Q: What does HSE06 hybrid DFT give for oxygen vacancy near the a-Al$_{2}$O$_{3}$/a-InGa$_{3}$Zn$_{2}$O$_{8}$ interface (2.3 Å into the amorphous InGa3Zn2O8 from interface 2, total charge +2, reaction: H in the O vacancy + H on a nearby anion → the vacancy + H2) (remark: one path at one site in one model; the H2 is bound to the site; may include a change elsewhere in the stack; more than one step, with one saddle converged; the reactants have a lower arrangement; not checked against measurements)?
A: The E$_{a}$ (forward) is 1.49 eV.

Q: What does r2SCAN+rVV10 give for a C₃≡Si• defect near the nitrided SiO$_{2}$/4H-SiC interface on the (0001) and (000-1) faces (0.7 Å into the 4H-SiC from interface 1, the Si face, (0001), of 4H-SiC against nitrided SiO2, total charge 0, reaction: Si-H + H′2 → Si-H′ + HH′) (remark: one path at one site in one model; the same calculation in HSE06 missed its lab check)?
A: The E$_{a}$ (forward) is 2.43 eV, the E$_{TS}$ − E$_{FS}$ is 2.43 eV and the ΔE = E$_{final}$ − E$_{initial}$ is 0.00 eV.

Q: What does HISS give for a dangling bond of N3≡Ga• type near the Si$_{3}$N$_{4}$ interface with both polar faces of GaN (0.6 Å into the GaN from interface 1, the Ga face, (0001), of GaN against Si3N4, total charge 0, reaction: Ga-H + H′2 → Ga-H′ + HH′) (remark: one path at one site in one model; not checked against measurements)?
A: The E$_{a}$ (forward) is 1.15 eV, the E$_{TS}$ − E$_{FS}$ is 1.15 eV and the ΔE = E$_{final}$ − E$_{initial}$ is 0.00 eV.

Task: estimate the HSE06 hybrid DFT result for a Si dangling bond (backed by two N and one O) near the interface of Si4O5N2 on Si(001) (1.9 Å into the amorphous Si4O5N2 from interface 1, total charge 0, reaction: Si-H + H′2 → Si-H′ + HH′) (remark: one path at one site in one model; not checked against measurements).
Answer: E$_{a}$ (forward) 2.76 eV, E$_{TS}$ − E$_{FS}$ 2.78 eV and ΔE = E$_{final}$ − E$_{initial}$ -0.02 eV

Task: estimate the HISS result for a Ga dangling bond with two As and one O back-bond near the Al$_{2}$O$_{3}$/cation-terminated In$_{0.5}$Ga$_{0.5}$As(001) interface (0.5 Å into the In0.5Ga0.5As from interface 2, the lower cation-terminated (001) face of In0.5Ga0.5As against Al2O3, total charge 0, reaction: Ga-H → H in one of that atom's back bonds) (remark: one path at one site in one model; the bonds that change differ from those named; not checked against measurements).
Answer: E$_{a}$ (forward) 1.77 eV, E$_{TS}$ − E$_{FS}$ 0.92 eV and ΔE = E$_{final}$ − E$_{initial}$ 0.85 eV

Q: What does r2SCAN+rVV10 give for an O vacancy near the interface of amorphous Al2O3 on amorphous In3GaZn2O8 (0.4 Å into the amorphous In3GaZn2O8 from interface 1, total charge 0, reaction: the O vacancy + H2 → 2 H on its cations) (remark: one path at one site in one model; not checked against measurements)?
A: The E$_{a}$ (forward) is 0.73 eV, the E$_{TS}$ − E$_{FS}$ is 1.26 eV and the ΔE = E$_{final}$ − E$_{initial}$ is -0.53 eV.

Task: estimate the HSE06 hybrid DFT result for ordinary Al–O bond in the vicinity of the interface of amorphous Al$_{2}$O$_{3}$ on amorphous InGaZn$_{4}$O$_{7}$ (0.9 Å into the amorphous Al2O3 from interface 1, total charge 0, reaction: Al-O + H2 → Al-H + H-O) (remark: one path at one site in one model; the reactants have a lower arrangement; not checked against measurements).
Answer: E$_{a}$ (forward) 0.88 eV and ΔE = E$_{final}$ − E$_{initial}$ 0.43 eV

Q: What does r2SCAN meta-GGA give for a Si dangling bond (backed by two Si and one Ge, a centre of the Pb family) near the interface of SiO2 on Si0.5Ge0.5(001) strained to Si (0.9 Å into the Si0.5Ge0.5 from interface 1, total charge +1, reaction: Si-H + H on an anion → bare Si + H2) (remark: one path at one site in one model; the reactants have a lower arrangement; a lower spin state wasn't relaxed; the same calculation in HSE06 missed its lab check)?
A: The E$_{a}$ (forward) is 0.51 eV and the ΔE = E$_{final}$ − E$_{initial}$ is 0.10 eV.

Task: estimate the HSE06 hybrid DFT result for oxygen vacancy near the a-HfO$_{2}$/a-In$_{2}$O$_{3}$ interface (0.6 Å into the amorphous In2O3 from interface 1, total charge +1, reaction: H in the O vacancy → the vacancy + H on a nearby anion) (remark: one path at one site in one model; an end point may not be fully relaxed; not checked against measurements).
Answer: E$_{a}$ (forward) 1.17 eV

Q: What does r2SCAN+rVV10 give for an O₂Si-back-bonded Si dangling bond near the SiO$_{2}$/Si(111) interface (1.4 Å into the amorphous SiO2 from interface 1, total charge 0, reaction: Si• + H2 → Si-H + H) (remark: one path at one site in one model; the released atom ends up bonded, not free; an end point may not be fully relaxed; more than one step, with one saddle converged; the same calculation in HSE06 missed its lab check)?
A: The E$_{a}$ (forward) is 0.54 eV.

Task: estimate the HISS result for oxygen vacancy near the a-SiO$_{2}$/a-InGaZnO$_{4}$ interface (model 2) (1.8 Å into the amorphous SiO2 from interface 1, total charge 0, reaction: Si-Si + HCl → Si-Cl + H-Si) (remark: one path at one site in one model; may include a change elsewhere in the stack; not checked against measurements).
Answer: E$_{a}$ (forward) 0.45 eV, E$_{TS}$ − E$_{FS}$ 4.02 eV and ΔE = E$_{final}$ − E$_{initial}$ -3.57 eV

Task: estimate the r2SCAN meta-GGA result for oxygen vacancy near the a-HfO$_{2}$/a-SiO$_{2}$ interface (5.4 Å into the amorphous SiO2 from interface 1, total charge 0, reaction: Si-Si + H2 → Si-H + H-Si) (remark: one path at one site in one model; not checked against measurements).
Answer: E$_{a}$ (forward) 3.29 eV

Q: What does r2SCAN meta-GGA give for normal O site near the interface of an amorphous HfO$_{2}$ film on amorphous InGa$_{3}$Zn$_{2}$O$_{8}$ (0.1 Å into the amorphous HfO2 from interface 2, total charge +1, reaction: O-H → H on another O, sought towards the channel's middle) (remark: one path at one site in one model; not checked against measurements)?
A: The E$_{a}$ (forward) is 0.07 eV, the E$_{TS}$ − E$_{FS}$ is 0.58 eV and the ΔE = E$_{final}$ − E$_{initial}$ is -0.51 eV.

Task: estimate the r2SCAN+rVV10 result for a near-interface Si dangling bond with three Si back-bonds at Al$_{2}$O$_{3}$/Si(001) (0.9 Å into the Si from interface 1, the upper (001) face of Si against Al2O3, total charge 0, reaction: Si-H + H2O → Si-OH + H2) (remark: one path at one site in one model; a route with other bond changes is lower; not checked against measurements).
Answer: E$_{a}$ (forward) 1.61 eV and E$_{TS}$ − E$_{FS}$ 1.90 eV

Task: estimate the LC-ωPBE result for an N DB (backed by 2 Ga + 1 Al) near the Al$_{2}$O$_{3}$/Al$_{0.25}$Ga$_{0.75}$N(0001) interface (1.1 Å into the Al0.25Ga0.75N from interface 2, the N face, (000-1), of Al0.25Ga0.75N against Al2O3, total charge 0, reaction: N• + H2 → N-H + H) (remark: one path at one site in one model; the start was held apart, and is no minimum; a doubtful saddle; no saddle lies above both ends; not checked against measurements).
Answer: E$_{a}$ (forward) 0.00 eV

Q: What does HISS give for an O vacancy near the interface of HfO2/SiO2 on Si(001) (model 2) (0.8 Å into the amorphous SiO2 from interface 1, the upper (001) face of Si against SiO2, total charge 0, reaction: Si-Si + H2O → Si-OH + H-Si) (remark: one path at one site in one model; not checked against measurements)?
A: The E$_{a}$ (forward) is 1.04 eV, the E$_{TS}$ − E$_{FS}$ is 2.98 eV and the ΔE = E$_{final}$ − E$_{initial}$ is -1.94 eV.